DFT results

monoclinic HfO₂, point defect As_Hf, charge 0, spin 1/2, about C1 symmetry, nucleus: O with 1 As at 1.79 Å and 2 Hf at 2.13 to 2.18 Å, 1.79 Å from the atom with the most spin by DD-PBE0 on HSE06 geometries (remark: this charge is never the stable one) => isotropic ¹⁷O hyperfine coupling a -27.6 MHz, axial ¹⁷O hyperfine coupling b (A∥ = a + 2b) -15.9 MHz, quadrupole coupling eQVzz/h of ¹⁷O -6.31 MHz, net spin on the atom (in its Voronoi cell) 0.087 electrons